Within DFT (PBEsol), tetragonal BLiO₂ is found to have a formation energy of -2.48 eV/atom. Experimentally, BLiO2 (P21/c) has a formation enthalpy of -246.7 kcal/mol (298 K).